Computed values

TaW3Mo4Ru4Pt4 [Immm, orthorhombic] by SevenNet-0 (machine-learned potential) => B_0 289 GPa
Fe4Ni3 [R3m, rhombohedral] by EAM (force field) => B_0 167 GPa
HfTiCrSi2 [Cmmm, orthorhombic] by DFT (PBEsol) => B_0 175 GPa
Zr3Rh2PdAl2In [Amm2, orthorhombic] by DFT (r2SCAN) => B_0 147 GPa
Rb2Se5 [C2/m] by WC => B_0 21 GPa
Pd3Te4 [C2/m] by DFT (r2SCAN) => B_0 79 GPa
SrSnS2F [P4/nmm, tetragonal] by PET-MAD-S 1.6 (machine-learned potential) => B_0 58 GPa
HgMoIr2 [P4/mmm, tetragonal] by DFT (PBEsol) => B_0 241 GPa
Hf2TaMoSi2 [Pmn21, orthorhombic] by PET-OMAD-S (machine-learned potential) => B_0 170 GPa
AuCuF6 [P21/c, monoclinic] by SevenNet-0 (machine-learned potential) => B_0 27 GPa
Hf2WTiO8 [Immm] by DFT (PBEsol) => B_0 228 GPa
IrCo2Pt [R-3m] by DFT (PBEsol) => B_0 254 GPa
Ag2PdCoF6 [P-1] by DFT (PBEsol) => B_0 67 GPa
PdAu7 [Fm-3m, cubic] by hybrid DFT (HSE06) => B_0 150 GPa
CsRbOsO4 [I-4, tetragonal] by DFT (PBEsol) => B_0 15 GPa
Sc2Fe3Al [P63/mmc, hexagonal] by DFT (PBEsol) => B_0 133 GPa
Ba3SrSn2Te6 [P1, triclinic] by PET-MAD-S 1.6 (machine-learned potential) => B_0 23 GPa
MnSbO4 [P2/c, monoclinic] by DFT (PBEsol) => B_0 177 GPa
CaGeSeO6 [P312] by DFT (PBEsol) => B_0 121 GPa
NbRh5 [Cmmm] by DFT (PBEsol) => B_0 281 GPa
Ta2Mo3Fe [R-3m, rhombohedral] by SevenNet-0 (machine-learned potential) => B_0 199 GPa
Sr4Mg5La [P4/mmm] by PET-OMat-S (machine-learned potential) => B_0 21 GPa
3R-CuInO2 by DFT (PBEsol) => B_0 135 GPa
Pt2CuIn4 [R-3m] by PET-OMAD-S (machine-learned potential) => B_0 92 GPa
Pt2CuAl [Pmmm] by DFT (PBEsol) => B_0 221 GPa
CaHfNi2 [P4/mmm] by DFT (PBEsol) => B_0 86 GPa
Ta2S3 [P21/m, monoclinic] by DFT (PBEsol) => B_0 110 GPa
RbVN2 [Fd-3m, cubic] by AM05 => B_0 109 GPa
LaNbPO [P4/nmm, tetragonal] by DFT (PBEsol) => B_0 101 GPa
GdCoPbSi2 [Fmm2, orthorhombic] by PET-OMat-S (machine-learned potential) => B_0 92 GPa
Cs2K2CdP2 [R-3m, rhombohedral] by SevenNet-0 (machine-learned potential) => B_0 12 GPa
In6TeSe3S4 [P1] by PET-OMat-S (machine-learned potential) => B_0 37 GPa